Simulation summary

AlCl3 [C2/m, monoclinic], 2D sheet, 3-layer slab; optB88-vdW; E_vac − E_CBM 2.91 eV